Computed values

[r2SCAN meta-GGA] hexagonal Tc3Fe2Si3 in P63/mcm: density = 8.24 g/cm³, energy above competing phases = -64 meV/atom, cohesive energy = 5.72 eV/atom, states at Fermi level = 0.52 per eV per atom
[r2SCAN meta-GGA] tetragonal Zn15Ge16SbP32 in I-4: density = 4.17 g/cm³, energy above competing phases = 47 meV/atom, cohesive energy = 3.27 eV/atom, states at Fermi level = 0.15 per eV per atom
[r2SCAN meta-GGA] Sr2AlNbO6 in Fm-3m: density = 5.50 g/cm³, energy above competing phases = -47 meV/atom, cohesive energy = 6.36 eV/atom
[r²SCAN+rVV10] cubic AcVO3 in Pm-3m: density = 8.79 g/cm³, energy above competing phases = 5 meV/atom, cohesive energy = 6.82 eV/atom, states at Fermi level = 0.21 per eV per atom
[r²SCAN+rVV10] cubic Sc3PbO in Pm-3m: density = 6.76 g/cm³, energy above competing phases = 99 meV/atom, cohesive energy = 5.25 eV/atom, states at Fermi level = 1.00 per eV per atom
[r2SCAN meta-GGA] monoclinic PtGeBi in P2/m: density = 11.63 g/cm³, energy above competing phases = 141 meV/atom, cohesive energy = 4.14 eV/atom, states at Fermi level = 0.41 per eV per atom
[r2SCAN meta-GGA] rhombohedral Fe6CoAl in R-3m: density = 7.42 g/cm³, energy above competing phases = 31 meV/atom, cohesive energy = 4.67 eV/atom, states at Fermi level = 0.46 per eV per atom
[r2SCAN meta-GGA] rhombohedral aluminum fluoride: density = 3.24 g/cm³, energy above competing phases = -3833 meV/atom, cohesive energy = 5.43 eV/atom; vs observed: density = 3.07 g/cm³ (288 to 298 K), cohesive energy = 5.3571 eV per atom (298.15 K, enthalpy of atomisation at 298 K)